In the lab, SnO2 (P42/mnm) shows an electronic permittivity of 4 (rutile, directional average) and a refractive index of 2.006 (rutile).
Task: estimate the r²SCAN result for rutile SnO2 (P42/mnm).
Answer: mean electronic relative permittivity 4.118 and long-wavelength refractive index (mean over directions) 2.029

Q: What does PBEsol give for CsRbLi₂BrCl₃ (No. 8)?
A: The mean electronic relative permittivity is 2.651 and the long-wavelength refractive index (mean over directions) is 1.628.